r2SCAN run on Bi2PtS in R-3m finished: absorption of a small sphere in water (400 to 700 nm) = 11 μm²/μm³, absorption of a small sphere in water (700 to 1350 nm) = 4.9 μm²/μm³
r2SCAN run on PdPt5Zn2 in Pbam finished: absorption of a small sphere in water (400 to 700 nm) = 15 μm²/μm³, absorption of a small sphere in water (700 to 1350 nm) = 3.8 μm²/μm³
r2SCAN run on Al10Fe2Sc in Cmcm finished: absorption of a small sphere in water (400 to 700 nm) = 9.2 μm²/μm³, absorption of a small sphere in water (700 to 1350 nm) = 2.7 μm²/μm³
r2SCAN run on Mg4Rh3Pt in I4/mmm finished: absorption of a small sphere in water (400 to 700 nm) = 24 μm²/μm³, absorption of a small sphere in water (700 to 1350 nm) = 5.7 μm²/μm³
r2SCAN run on InIr2La3Mg3 in P-62m finished: absorption of a small sphere in water (400 to 700 nm) = 15 μm²/μm³, absorption of a small sphere in water (700 to 1350 nm) = 4.9 μm²/μm³
r2SCAN run on YbMgPd in Pnma finished: absorption of a small sphere in water (400 to 700 nm) = 25 μm²/μm³, absorption of a small sphere in water (700 to 1350 nm) = 4.4 μm²/μm³
r2SCAN+rVV10 run on SnSb11 in P3m1 finished: absorption of a small sphere in water (400 to 700 nm) = 7.4 μm²/μm³, absorption of a small sphere in water (700 to 1350 nm) = 2.0 μm²/μm³
r2SCAN run on ScZr9In2 in P4/mmm finished: absorption of a small sphere in water (400 to 700 nm) = 15 μm²/μm³, absorption of a small sphere in water (700 to 1350 nm) = 4.1 μm²/μm³